Relaxed structures from a DFT study of S on Si's site at the perfect 60° dislocation in Si (Fd-3m)

They can include metastable forms and reference structures, such as a clean host or a free molecule. Learned potentials proposed many of the starting structures, and made any amorphous part.

The defect in the dipole's cell (SSi575), relaxed in r2SCAN:
576
Lattice="18.2425 -18.9558 -1.0481 21.6862 18.9558 0.6063 0 0 15.3992" pbc="T T T"
Si 23.828 -0.366 -0.17
Si 25.99 0.454 -0.169
Si 17.624 -2.762 -0.059
Si 19.833 -16.2 0.004
Si 22.113 -15.396 0.019
Si 15.473 -3.599 0.006
Si 22.115 -3.54 -0.029
Si 24.33 -2.714 -0.008
Si 15.494 -15.436 0.057
Si 15.647 -13.084 0.127
Si 22.281 -13.029 0.069
Si 24.552 -12.265 0.112
Si 17.853 -12.248 0.084
Si 17.897 -9.887 0.103
Si 24.597 -9.871 0.11
Si 20.108 -9.077 0.081
Si 13.497 -6.834 0.142
Si 20.055 -6.712 0.051
Si 26.844 -6.646 0.126
Si 15.639 -5.951 0.084
Si 22.268 -5.91 0.051
Si 29.1 -3.306 0.146
Si 11.29 -3.183 0.142
Si 13.543 -9.152 0.168
Si 26.851 -9.072 0.17
Si 29.095 -5.76 0.191
Si 11.342 -9.881 0.337
Si 31.537 -2.636 0.35
Si 10.885 -0.934 0.328
Si 32.226 -0.327 0.445
Si 9.122 -6.149 0.477
Si 38.795 -0.43 0.507
Si 34.505 0.393 0.513
Si 6.907 -6.789 0.597
Si 9.134 -3.861 0.584
Si 34.958 2.727 0.714
Si 4.976 -2.742 0.753
Si 30.785 3.865 0.83
Si 33.043 6.77 0.87
Si 5.425 -0.407 0.965
Si 7.701 0.313 1.035
Si 1.14 0.417 0.969
Si 30.826 6.142 1.005
Si 8.4 2.621 1.132
Si 28.594 9.857 1.135
Si 29.032 0.913 1.155
Si 10.839 3.29 1.343
Si 10.84 5.744 1.298
Si 13.084 9.059 1.317
Si 26.395 9.134 1.302
Si 24.291 13.071 1.348
Si 28.651 3.173 1.356
Si 17.671 5.91 1.438
Si 24.272 5.946 1.41
Si 13.091 6.633 1.363
Si 19.88 6.71 1.439
Si 26.421 6.808 1.365
Si 19.828 9.073 1.404
Si 15.337 9.859 1.376
Si 22.038 9.881 1.38
Si 22.085 12.24 1.395
Si 15.384 12.253 1.371
Si 17.655 13.017 1.412
Si 24.443 15.423 1.415
Si 15.62 2.723 1.5
Si 17.828 3.546 1.522
Si 24.423 3.598 1.531
Si 17.824 15.383 1.458
Si 20.104 16.187 1.472
Si 22.283 2.742 1.558
Si 13.971 -0.459 1.675
Si 20.532 -0.414 1.734
Si 16.11 0.386 1.667
Si 27.183 -0.298 1.782
Si 22.708 0.407 1.751
Si 18.768 -15.397 1.94
Si 18.754 -3.567 1.882
Si 14.372 -2.809 1.926
Si 20.939 -2.759 1.874
Si 16.534 -16.243 1.96
Si 18.94 -13.038 1.997
Si 21.176 -12.232 1.994
Si 21.225 -9.864 2.005
Si 16.798 -9.098 2.033
Si 23.461 -9.074 2.023
Si 16.737 -6.744 2.01
Si 23.423 -6.693 1.988
Si 18.922 -5.926 1.967
Si 25.657 -5.878 2.026
Si 12.358 -3.908 2.046
Si 25.549 -3.49 1.951
Si 27.794 -2.612 2.01
Si 14.587 -12.265 2.06
Si 14.613 -9.927 2.09
Si 27.974 -9.921 2.114
Si 30.228 -6.623 2.14
Si 12.433 -6.19 2.12
Si 32.514 -5.885 2.244
Si 10.239 -9.162 2.302
Si 32.638 -3.5 2.28
Si 34.981 -2.767 2.344
Si 31.166 0.723 2.263
Si 10.226 -6.862 2.364
Si 35.506 -0.44 2.431
Si 37.771 0.378 2.45
Si 5.858 -5.964 2.547
Si 8.116 -2.952 2.545
Si 5.927 -3.635 2.644
Si 33.946 3.615 2.643
Si 31.724 2.954 2.724
Si 10.839 -0.899 2.774
Si 34.065 5.943 2.768
Si 2.185 -0.396 2.894
Si 4.47 0.412 2.934
Si 8.56 -0.668 2.955
Si 4.959 2.746 2.99
Si 29.721 6.835 2.979
Si 29.698 9.137 3.036
Si 7.301 3.469 3.059
Si 7.423 5.86 3.093
Si 9.709 6.6 3.2
Si 11.96 9.901 3.224
Si 25.303 9.932 3.227
Si 12.147 2.623 3.324
Si 14.282 5.875 3.31
Si 27.554 6.065 3.263
Si 16.515 6.689 3.35
Si 23.177 6.736 3.337
Si 16.476 9.068 3.311
Si 23.127 9.089 3.299
Si 18.713 9.858 3.328
Si 18.764 12.224 3.334
Si 25.337 12.261 3.255
Si 21.002 13.029 3.33
Si 25.546 2.792 3.447
Si 14.393 3.492 3.389
Si 27.621 3.743 3.375
Si 20.997 5.918 3.372
Si 21.178 15.388 3.386
Si 23.418 16.224 3.368
Si 12.684 0.303 3.503
Si 18.985 2.746 3.472
Si 21.165 3.562 3.467
Si 17.218 -0.424 3.635
Si 19.382 0.401 3.631
Si 23.919 -0.392 3.696
Si 26.086 0.485 3.706
Si 22.108 -3.552 3.82
Si 17.633 -2.766 3.798
Si 24.325 -2.739 3.845
Si 19.839 -16.198 3.85
Si 15.469 -15.435 3.885
Si 22.113 -15.388 3.866
Si 22.28 -13.024 3.917
Si 17.85 -12.251 3.93
Si 20.104 -9.082 3.928
Si 20.051 -6.717 3.897
Si 15.64 -5.956 3.94
Si 22.264 -5.919 3.899
Si 15.485 -3.602 3.852
Si 11.215 -2.999 3.856
Si 15.641 -13.081 3.965
Si 24.55 -12.261 3.958
Si 17.893 -9.89 3.951
Si 24.596 -9.869 3.957
Si 13.548 -9.183 4.05
Si 26.85 -9.073 4.018
Si 13.511 -6.873 4.047
Si 26.84 -6.648 3.974
Si 29.089 -5.764 4.035
Si 29.085 -3.314 3.99
Si 11.341 -9.905 4.194
Si 31.504 -2.642 4.185
Si 32.058 -0.305 4.204
Si 9.133 -6.095 4.317
Si 34.406 0.405 4.314
Si 6.917 -6.75 4.443
Si 9.128 -3.796 4.411
Si 38.809 -0.438 4.359
Si 34.919 2.732 4.536
Si 5.002 -2.745 4.618
Si 33.024 6.743 4.731
Si 1.131 0.42 4.813
Si 30.806 3.789 4.752
Si 5.526 -0.42 4.856
Si 30.809 6.086 4.861
Si 7.871 0.291 4.973
Si 8.432 2.627 4.994
Si 28.597 9.897 4.984
Si 26.418 6.869 5.148
Si 26.391 9.178 5.132
Si 10.855 3.297 5.203
Si 10.846 5.747 5.153
Si 13.095 6.634 5.215
Si 13.086 9.058 5.169
Si 15.339 9.856 5.228
Si 22.039 9.882 5.232
Si 15.388 12.246 5.224
Si 22.087 12.242 5.247
Si 24.298 13.066 5.207
Si 15.608 2.724 5.349
Si 28.728 2.977 5.304
Si 17.668 5.907 5.29
Si 24.293 5.948 5.251
Si 19.879 6.708 5.293
Si 19.829 9.072 5.256
Si 17.658 13.01 5.262
Si 17.829 15.373 5.308
Si 24.459 15.421 5.277
Si 20.105 16.182 5.32
Si 22.298 2.753 5.399
Si 17.822 3.54 5.376
Si 24.442 3.594 5.356
Si 13.839 -0.503 5.499
Si 16.006 0.376 5.503
Si 20.548 -0.414 5.566
Si 22.711 0.411 5.564
Si 18.759 -3.57 5.736
Si 20.942 -2.76 5.724
Si 27.249 -0.321 5.694
Si 16.529 -16.239 5.787
Si 18.766 -15.4 5.78
Si 18.936 -13.04 5.846
Si 21.173 -12.236 5.845
Si 23.417 -6.702 5.839
Si 18.93 -5.928 5.819
Si 12.287 -3.738 5.809
Si 25.541 -3.507 5.803
Si 14.375 -2.811 5.764
Si 14.606 -12.278 5.916
Si 21.221 -9.868 5.855
Si 16.805 -9.095 5.884
Si 23.458 -9.081 5.874
Si 16.747 -6.741 5.861
Si 12.386 -6.063 5.937
Si 25.652 -5.889 5.879
Si 27.789 -2.641 5.866
Si 14.634 -9.952 5.951
Si 27.974 -9.916 5.963
Si 30.227 -6.615 5.988
Si 10.243 -9.143 6.142
Si 32.513 -5.875 6.087
Si 32.639 -3.485 6.117
Si 10.219 -6.84 6.203
Si 34.981 -2.762 6.182
Si 35.469 -0.429 6.234
Si 31.376 0.649 6.222
Si 37.753 0.382 6.275
Si 5.874 -5.953 6.407
Si 8.177 -2.949 6.421
Si 29.098 0.882 6.407
Si 5.971 -3.622 6.511
Si 34.014 3.617 6.518
Si 31.824 2.933 6.611
Si 34.085 5.944 6.621
Si 2.164 -0.396 6.726
Si 4.429 0.422 6.744
Si 4.955 2.751 6.833
Si 29.712 6.855 6.811
Si 8.761 -0.724 6.915
Si 7.299 3.483 6.9
Si 7.421 5.87 6.938
Si 29.702 9.154 6.873
Si 9.708 6.607 7.048
Si 27.578 3.894 7.109
Si 27.508 6.176 7.062
Si 23.136 9.09 7.149
Si 11.96 9.906 7.074
Si 25.318 9.922 7.088
Si 25.353 12.257 7.115
Si 12.151 2.592 7.185
Si 14.393 3.482 7.246
Si 14.28 5.867 7.164
Si 21.011 5.916 7.221
Si 16.513 6.685 7.202
Si 23.192 6.737 7.178
Si 16.475 9.064 7.163
Si 18.711 9.855 7.18
Si 18.762 12.221 7.187
Si 20.999 13.027 7.181
Si 21.17 15.385 7.235
Si 23.405 16.222 7.214
Si 18.995 2.747 7.321
Si 25.568 2.795 7.272
Si 21.178 3.557 7.314
Si 12.748 0.277 7.429
Si 17.218 -0.419 7.451
Si 23.825 -0.4 7.529
Si 19.395 0.4 7.462
Si 25.965 0.445 7.521
Si 17.625 -2.761 7.641
Si 19.829 -16.2 7.7
Si 15.523 -15.437 7.742
Si 22.111 -15.396 7.717
Si 15.475 -3.597 7.707
Si 22.106 -3.557 7.67
Si 24.315 -2.737 7.692
Si 15.652 -13.085 7.824
Si 22.28 -13.029 7.768
Si 24.551 -12.266 7.811
Si 17.855 -12.248 7.782
Si 17.896 -9.89 7.803
Si 24.596 -9.872 7.809
Si 20.105 -9.082 7.78
Si 13.5 -6.833 7.842
Si 20.05 -6.719 7.751
Si 26.844 -6.647 7.825
Si 15.641 -5.95 7.785
Si 22.261 -5.922 7.751
Si 29.099 -3.304 7.844
Si 11.292 -3.179 7.842
Si 13.546 -9.151 7.87
Si 26.85 -9.072 7.87
Si 29.095 -5.758 7.889
Si 11.346 -9.881 8.036
Si 31.54 -2.64 8.043
Si 10.885 -0.931 8.031
Si 32.242 -0.337 8.137
Si 9.124 -6.141 8.179
Si 38.793 -0.428 8.205
Si 34.519 0.387 8.203
Si 6.908 -6.78 8.302
Si 9.136 -3.855 8.286
Si 35.002 2.718 8.387
Si 4.976 -2.743 8.455
Si 30.808 3.846 8.57
Si 33.039 6.769 8.569
Si 5.424 -0.407 8.667
Si 7.7 0.312 8.737
Si 1.139 0.416 8.668
Si 30.823 6.13 8.688
Si 8.398 2.621 8.833
Si 28.595 9.87 8.836
Si 29.059 0.926 8.856
Si 28.65 3.174 9.013
Si 10.838 3.289 9.044
Si 10.84 5.744 8.998
Si 26.432 6.831 9.032
Si 13.084 9.059 9.018
Si 26.394 9.145 9.005
Si 17.675 5.91 9.139
Si 24.294 5.941 9.099
Si 13.091 6.634 9.064
Si 19.885 6.709 9.138
Si 19.832 9.072 9.105
Si 15.337 9.86 9.076
Si 22.041 9.881 9.079
Si 22.086 12.239 9.096
Si 15.385 12.254 9.071
Si 17.656 13.018 9.111
Si 24.295 13.062 9.056
Si 24.444 15.417 9.12
Si 15.627 2.724 9.204
Si 17.838 3.546 9.228
Si 24.46 3.591 9.189
Si 17.824 15.384 9.157
Si 20.104 16.188 9.171
Si 22.314 2.749 9.252
Si 13.972 -0.459 9.377
Si 20.54 -0.412 9.434
Si 16.112 0.387 9.368
Si 22.718 0.407 9.444
Si 27.2 -0.286 9.464
Si 18.77 -15.397 9.64
Si 18.755 -3.566 9.582
Si 25.548 -3.493 9.648
Si 14.373 -2.809 9.627
Si 20.94 -2.758 9.573
Si 16.538 -16.243 9.66
Si 18.94 -13.038 9.697
Si 21.176 -12.232 9.694
Si 21.225 -9.865 9.705
Si 16.801 -9.096 9.734
Si 23.461 -9.075 9.724
Si 16.739 -6.743 9.711
Si 23.423 -6.695 9.687
Si 18.923 -5.926 9.668
Si 25.657 -5.878 9.726
Si 12.359 -3.908 9.746
Si 27.79 -2.603 9.705
Si 14.594 -12.262 9.759
Si 14.618 -9.926 9.79
Si 27.973 -9.92 9.814
Si 30.227 -6.619 9.839
Si 12.434 -6.19 9.82
Si 32.514 -5.883 9.944
Si 10.241 -9.163 9.999
Si 32.638 -3.498 9.979
Si 34.98 -2.766 10.043
Si 31.187 0.711 9.953
Si 10.228 -6.862 10.063
Si 35.507 -0.439 10.13
Si 37.772 0.379 10.15
Si 8.115 -2.952 10.247
Si 5.857 -5.964 10.252
Si 5.926 -3.635 10.348
Si 34.037 3.611 10.322
Si 31.851 2.924 10.377
Si 10.838 -0.9 10.477
Si 34.077 5.939 10.459
Si 2.181 -0.395 10.595
Si 4.467 0.412 10.635
Si 8.559 -0.669 10.657
Si 4.954 2.747 10.691
Si 29.726 6.833 10.662
Si 29.701 9.134 10.73
Si 7.298 3.469 10.759
Si 7.421 5.86 10.793
Si 27.556 6.073 10.932
Si 9.708 6.601 10.899
Si 11.959 9.903 10.924
Si 25.312 9.914 10.942
Si 12.146 2.622 11.024
Si 27.637 3.76 11.034
Si 14.282 5.874 11.01
Si 16.516 6.69 11.049
Si 23.185 6.735 11.018
Si 16.476 9.069 11.011
Si 23.131 9.086 10.999
Si 18.713 9.858 11.027
Si 18.763 12.226 11.034
Si 25.341 12.249 10.969
Si 21.001 13.03 11.03
Si 25.569 2.802 11.126
Si 14.393 3.491 11.089
Si 21.006 5.916 11.071
Si 21.176 15.39 11.087
Si 23.417 16.224 11.07
Si 12.683 0.302 11.203
Si 19.008 2.748 11.178
Si 21.198 3.561 11.167
Si 17.221 -0.424 11.335
Si 19.386 0.4 11.33
Si 23.937 -0.384 11.389
Si 26.107 0.495 11.393
Si 22.112 -3.548 11.518
Si 17.633 -2.767 11.498
Si 24.329 -2.733 11.542
Si 19.833 -16.196 11.555
Si 15.485 -15.436 11.595
Si 22.11 -15.387 11.568
Si 22.279 -13.023 11.618
Si 17.852 -12.25 11.631
Si 20.106 -9.08 11.628
Si 20.053 -6.715 11.597
Si 15.638 -5.96 11.641
Si 22.266 -5.916 11.599
Si 15.485 -3.604 11.552
Si 11.213 -3.003 11.556
Si 15.644 -13.081 11.665
Si 24.549 -12.26 11.659
Si 17.895 -9.89 11.651
Si 24.596 -9.868 11.658
Si 13.544 -9.19 11.749
Si 26.849 -9.071 11.718
Si 13.509 -6.879 11.747
Si 26.841 -6.645 11.674
Si 29.089 -5.759 11.735
Si 29.085 -3.306 11.685
Si 11.336 -9.92 11.889
Si 31.506 -2.638 11.885
Si 32.065 -0.302 11.899
Si 9.13 -6.101 12.016
Si 34.411 0.405 12.017
Si 6.916 -6.759 12.145
Si 9.127 -3.801 12.111
Si 38.805 -0.435 12.063
Si 34.944 2.727 12.244
Si 5.001 -2.744 12.32
Si 30.9 3.748 12.363
Si 33.021 6.726 12.423
Si 1.127 0.424 12.515
Si 30.807 6.044 12.53
Si 5.524 -0.418 12.557
Si 28.917 2.696 12.624
Si 7.87 0.291 12.674
Si 8.43 2.627 12.693
Si 28.599 9.886 12.679
Si 26.431 6.813 12.847
Si 10.853 3.297 12.901
Si 10.846 5.748 12.852
Si 24.283 5.957 12.948
Si 13.094 6.635 12.914
Si 13.085 9.06 12.868
Si 26.405 9.143 12.854
Si 15.338 9.858 12.928
Si 22.039 9.881 12.929
Si 15.386 12.249 12.924
Si 22.087 12.241 12.947
Si 24.297 13.065 12.909
Si 15.609 2.721 13.047
Si 24.485 3.614 13.042
Si 17.668 5.906 12.989
Si 19.88 6.707 12.989
Si 19.828 9.071 12.955
Si 17.656 13.012 12.962
Si 17.826 15.376 13.009
Si 24.458 15.422 12.979
Si 20.103 16.184 13.021
Si 22.332 2.755 13.115
Si 17.825 3.538 13.072
Si 13.837 -0.509 13.198
Si 16.004 0.372 13.201
Si 20.553 -0.409 13.265
Si 22.719 0.414 13.256
Si 18.762 -3.568 13.436
Si 20.946 -2.755 13.422
Si 27.25 -0.315 13.389
Si 16.522 -16.238 13.506
Si 18.762 -15.399 13.49
Si 18.936 -13.039 13.548
Si 21.173 -12.234 13.546
Si 23.42 -6.697 13.538
Si 18.932 -5.926 13.518
Si 12.28 -3.751 13.509
Si 25.545 -3.498 13.501
Si 14.368 -2.82 13.463
Si 14.605 -12.28 13.615
Si 21.222 -9.866 13.556
Si 16.806 -9.095 13.584
Si 23.46 -9.077 13.574
Si 16.748 -6.741 13.561
Si 12.374 -6.08 13.636
Si 25.654 -5.883 13.58
Si 27.792 -2.636 13.569
Si 14.634 -9.953 13.65
Si 27.974 -9.915 13.663
Si 30.227 -6.613 13.687
Si 10.222 -9.179 13.838
Si 32.512 -5.871 13.789
Si 32.637 -3.48 13.819
Si 10.204 -6.868 13.9
Si 34.979 -2.759 13.886
Si 35.463 -0.425 13.942
Si 31.373 0.649 13.92
Si 37.749 0.384 13.983
Si 5.874 -5.956 14.105
Si 8.177 -2.951 14.12
Si 29.092 0.893 14.116
Si 5.97 -3.624 14.21
Si 34.013 3.616 14.218
Si 31.819 2.932 14.292
Si 34.083 5.942 14.318
Si 2.163 -0.392 14.425
Si 4.428 0.424 14.444
Si 4.955 2.752 14.533
Si 29.715 6.781 14.5
Si 8.761 -0.725 14.614
Si 7.299 3.485 14.6
Si 7.421 5.871 14.638
Si 29.672 9.104 14.567
Si 9.708 6.608 14.748
Si 27.496 6.136 14.805
Si 23.132 9.091 14.849
Si 11.96 9.907 14.773
Si 25.318 9.914 14.789
Si 25.353 12.253 14.814
Si 12.149 2.591 14.882
Si 14.39 3.481 14.941
Si 14.278 5.866 14.861
Si 21.005 5.916 14.921
Si 16.512 6.685 14.9
Si 23.186 6.739 14.879
Si 16.473 9.064 14.861
Si 18.709 9.855 14.878
Si 18.761 12.222 14.885
Si 20.997 13.027 14.88
Si 21.168 15.386 14.935
Si 23.402 16.228 14.911
Si 18.993 2.746 15.017
Si 25.526 2.809 15.024
Si 21.176 3.558 15.011
S 27.492 3.875 14.967
Si 17.217 -0.42 15.149
Si 12.747 0.275 15.126
Si 19.394 0.399 15.159
